Calculated properties

Compound	Symmetry	System	Theory	Electronic density of states near the Fermi level (within about 0.4 eV) [states/eV per atom]
Sr2CuO2I2	-	La substituting for Sr in a sheet, 25% La	PBE+D3(BJ)	0.090
ordered KAu₄Sn₁.₅Ge₀.₅	Fmm2, orthorhombic	-	WC	0.330